Calculated properties

Formula & Symmetry & Case & measured & Method & Remark & Result \\
\hline
(110) zincblende cadmium sulfide surface & - & 6.2 Å thick film & CdS (P63mc): electron affinity = 4.5 eV (approximate value) & r²SCAN & - & electron affinity χ 3.95 eV \\
W2TiMoSi8 & #2 & - & - & GGA-PBEsol & - & near-Fermi-level density of states (DOS, window half-width ≈ 0.4 eV) 0.287 states/eV per atom \\
TaSiC$_{2}$ & P3m1 & - & - & GGA-PBE & - & enthalpy of formation 0.09 eV per atom \\
umangite (Cu$_{3}$Se$_{2}$) & - & (100) face, 12.5 Å thick film & - & MACE-MPA-0 (machine-learned potential) & - & surface energy 0.84 J m⁻² \\
AuCd & R-3m & neutral Cd vacancy, 32-atom cell, Au-rich & - & WC & doubtful: it includes the strain energy of another functional's geometry & formation enthalpy 0.93 eV \\
CdAs$_{2}$ (cadmium diarsenide) & I4$_{1}$22 & substitutional S on the As site (SAs), 1 in every 16 substituted & - & GGA-PBE & - & calculated gap between the highest occupied and lowest unoccupied levels 0.000 eV \\
ReMoS$_{3}$Se & Pm & - & - & rVV10 & - & lowest Γ-point phonon frequency excluding acoustic modes (imaginary reported as negative) 116.2 cm^-1 \\
willemite-II silicon nitride & I$\bar{4}$3d & substitutional O on the N site (ON), 6.25% O doping & - & LDA & doubtful & total magnetic moment per cell 0.000 μ_B; maximum local spin moment 0.000 μ_B \\